Simulation summary

GeSi4C5 (R3m) / SevenNet-l3i5+D3(BJ) (machine-learned potential) / volume per atom: 11 Å³ per atom
Sr<sub>2</sub>HfZrO<sub>6</sub> (Pmna, orthorhombic) / MACE-MPA-0+D3(BJ) (machine-learned potential) / volume per atom: 14 Å³ per atom